1. CaAl2P2 (P63/mmc): r2SCAN shifted to the HSE06 gap computed onset–gap separation (E_onset − E_gap) 1.64 eV, optical absorption edge at 10 μm⁻¹ (direct transitions only) 2.70 eV, direct absorption coefficient at 589 nm 0.00 per μm, ideal solar cell efficiency for a 0.5 μm thick absorber with direct absorption only 3.0 %
2. NiGe₂P₃ (Imm2): r2SCAN meta-GGA plasma energy ħω_p 3.26 eV, RMS Fermi velocity 5.42 ×10⁵ m/s, ρ0λ product 26.8 ×10⁻¹⁶ Ω m², lowest Drude plasma frequency 2.80 eV, largest intraband plasma frequency 3.90 eV, electrical resistivity times electron mean free path (ρ·λ) for transport along the best axis 18.3 ×10⁻¹⁶ Ω m²
3. TlNpO₃(TeO₃) (P1): r2SCAN shifted to the HSE06 gap + SOC computed onset–gap separation (E_onset − E_gap) 0.07 eV, optical absorption edge at 10 μm⁻¹ (direct transitions only) 3.36 eV, direct absorption coefficient at 589 nm 0.00 per μm, ideal solar cell efficiency for a 0.5 μm thick absorber with direct absorption only 12.9 %
4. LaI2F (P63/mmc): r2SCAN+rVV10 electron mass m* in the basal (ab) plane 1.6 m_0, electron effective mass me* along the c direction 1.9 m_0
5. Sb₂SeSI₂ (Pm): r2SCAN+rVV10 electron effective mass along b 0.22 m_0, me* at 3° from [101̄] 0.34 m_0, me* at 23° from [101] 0.77 m_0
6. C₁₅H₁₂O₂ (P2₁): r2SCAN+rVV10 computed minimum direct energy gap 4.10 eV
7. Sc₈Ge₃SbTe₄ (R3̄m): r2SCAN meta-GGA number of electrons in occupied 3d states per Sc atom 1.8, mean energy of the filled scandium 3d states measured from the Fermi level -2.44 eV, number of electrons in occupied 4s states per Ge atom 1.5, mean energy of the filled germanium 4s states measured from the Fermi level -8.42 eV, number of electrons in occupied 4p states per Ge atom 3.5, mean energy of the filled germanium 4p states measured from the Fermi level -1.97 eV
8. Ba₄Bi₂As (C2/m): r2SCAN+rVV10 ΔHf -1.2 eV atom⁻¹
9. La₃Pd₈Zn₃ (C2/m): r2SCAN meta-GGA imaginary dielectric function ε2 (interband only) at 0.5 eV 60, imaginary dielectric function ε2 (interband only) at 0.75 eV 46, imaginary dielectric function ε2 (interband only) at 1 eV 35, imaginary dielectric function ε2 (interband only) at 1.25 eV 25, imaginary dielectric function ε2 (interband only) at 1.5 eV 20, imaginary dielectric function ε2 (interband only) at 2 eV 17
10. KCuInCl₆ (C2): r2SCAN+U+rVV10 μ0M 0.048 T
11. ZrTiSnC (P6₃mc): r2SCAN meta-GGA ρ × λ (worst axis) 28.0 ×10⁻¹⁶ Ω m²
12. Cr₂Mn₃Al (P4/mmm): r2SCAN meta-GGA net magnetic moment μ 0.8 Bohr magnetons per atom
13. Mg₃CuAu₂ (Cmmm): r2SCAN meta-GGA ρ × λ (worst axis) 10.3 ×10⁻¹⁶ Ω m²
14. YWFe₁₁ (Imm2): r2SCAN meta-GGA EFG Vzz (Y) 0.85 ×10²¹ V/m², η of the EFG at Y 0.18, EFG Vzz (W) -15.0 ×10²¹ V/m², η of the EFG at W 0.84
15. Sr₄Ca₃Ir₂ (C2/m): r2SCAN meta-GGA number of electrons in occupied 5d states per Ir atom 8.9, mean energy of the filled iridium 5d states measured from the Fermi level -1.70 eV
16. Ba₂Zn₄Ga₃Al (P4̄m2): r2SCAN meta-GGA cell volume per atom 22 Å³ per atom
17. AgBiP₂O₇ (P2₁/c): r2SCAN shifted to the HSE06 gap long-wavelength limit of the optical refractive index n∞ 1.82, high-frequency dielectric constant 3.32, refractive index n (λ = 589 nm) 1.85, long-wavelength Δn 0.018, Δn at 589 nm 0.018, Abbe number (νd) 43
18. RuRhIn₂ (Fm3̄m): r2SCAN meta-GGA (remark: metallic, and in good metals electrons carry most of the heat) Pugh ratio (K/G) 2.05, longitudinal wave speed cL 5.18 km/s, shear wave velocity 2.81 km/s, mean sound velocity vm 3.14 km/s, Debye temperature 368 K, κL,min 0.93 W/m·K
19. C₉H₇N₃ (P1̄): r2SCAN+rVV10 shifted to the HSE06 gap refractive index at 589 nm in a direction 31° from the a axis 1.53, index of refraction at 589 nm for light polarized 52° from the c-axis 1.94, real part of the refractive index at 589 nm with the electric field 30° off the b axis 2.80
20. La₆AgIn₃ (P2₁/m): r2SCAN meta-GGA plasma energy ħω_p 1.51 eV, RMS Fermi velocity 1.79 ×10⁵ m/s, ρ0λ product 42.2 ×10⁻¹⁶ Ω m², lowest Drude plasma frequency 1.49 eV, largest intraband plasma frequency 1.53 eV, electrical resistivity times electron mean free path (ρ·λ) for transport along the best axis 41.2 ×10⁻¹⁶ Ω m²
21. Ca₂NiAl₃ (P6₃/mmc): r2SCAN meta-GGA unscreened Drude plasma energy 3.44 eV, minimum Drude plasma frequency over polarization directions 2.81 eV, lowest-energy plasmon 13.33 eV, localized surface plasmon resonance quality factor −ε1/ε2 at 633 nm 0.15, percentage of solar radiation absorbed by an opaque slab 42 %, visible transmittance T_vis at a film thickness of 10 nm 25 %
22. Ba2Y2O5 (C2/m): GW (G0W0@r2SCAN) computed minimum direct energy gap 5.01 eV, Z_VBM 0.76, renormalisation factor Z at the conduction-band minimum 0.84, computed band gap with SOC 4.84 eV, computed SOC-corrected minimum direct gap 5.02 eV
23. UOs₃ (Pm3̄m), Os-189 Moessbauer spectrometry: r2SCAN meta-GGA Os Mössbauer isomer shift with respect to the ¹⁸⁹Ir source -1.05 mm/s
24. Cs₄Os₂OCl₁₀ (Pbca): r2SCAN+rVV10 number of electrons in occupied 5p states per Cs atom 6.0, DOS-weighted average of E − E_VBM over occupied Cs 5p states -7.41 eV, number of electrons in occupied 5d states per Os atom 6.0, DOS-weighted average of E − E_VBM over occupied Os 5d states -2.81 eV, number of electrons in occupied 2p states per O atom 4.5, DOS-weighted average of E − E_VBM over occupied O 2p states -6.74 eV